Computed values

Compound	Space group	Method	Result
Si3As4	P-43m	strained cells' levels (r2SCAN, without spin-orbit coupling)	hole deformation potential 1.3 eV
Sc5Te5Se	C2/m	r²SCAN	net magnetization 0.00 μ_B/atom